DFT results

baddeleyite-type hafnium oxide, Al_Hf defect, charge 0, spin 1/2, about C1 symmetry, nucleus: O with 3 Hf at 2.03 to 2.16 Å, 2.94 Å from the atom with the most spin by r2SCAN on HSE06 geometries (remark: a lower, rearranged state exists; in a test radical the isotropic part was over 25% off the all-electron value) → Fermi contact hyperfine coupling a_iso of ¹⁷O -5.36 MHz, electron–nuclear dipolar coupling constant T for ¹⁷O (A∥ = A_iso + 2T) -5.46 MHz
bond scission in a free Te(CF₃)Cl molecule to form TeCl and CF₃ by r2SCAN-D4//ωB97X-D3(BJ) (remark: not checked against measurements) → D_0 1.93 eV